Calculated properties

According to DFT-r2SCAN, Si3C [Imm2] (-3% biaxial strain in the (001) plane) has an average DOS within approximately ±0.2 eV of the Fermi level of 0.161 states/eV per atom, an E(ε) − E(0) of 20.79 meV/atom and an average in-plane stress (σxx + σyy)/2 (tensile > 0) of -7.019 GPa.